Computed values

SCAN+rVV10 run on Hf4ZrS8Te2 in C2/m, at 0.5 GPa finished: density of states within about 0.4 eV of the Fermi energy = 0.158 states/eV per atom
HSE06 run on RuCoCuAl in #99, +2.25% shear strain between [001] and [110] finished: calculated energy gap = 0.00 eV
PBEsol run on HfTi2Zn2Al2 in #8, Cm order with 70% unlike pairs finished: calculated energy gap = 0.00 eV
BEEF-vdW run on Y2CN2O2 in P63/mmc finished: volume = 14.3 Å³/atom
BEEF-vdW run on PbGa2 in #139 finished: volume = 24.6 Å³/atom
HSE06+D3 run on face-centered cubic Ar, at 2 GPa finished: volume = 30.8 Å³/atom
r2SCAN+rVV10 run on TaPdTe4 in #8 finished: length of lattice vector a = 14.11 angstrom, lattice parameter b = 3.818 angstrom, c lattice constant = 6.487 angstrom, crystallographic density Dx = 8.278 g/cm^3, nearest-neighbor distance averaged over all atoms = 2.706 angstrom, β angle of the conventional unit cell = 113.7 deg
HSE06 run on LaY3Hf4O14 in #166, -1% biaxial strain in the (0001) plane finished: length of lattice vector a = 7.351 angstrom, c lattice constant = 18.32 angstrom, crystallographic density Dx = 7.809 g/cm^3, nearest-neighbor distance averaged over all atoms = 2.105 angstrom, min. Y–1NN distance = 2.225 angstrom, maximum distance from Y to its first-shell neighbors = 2.525 angstrom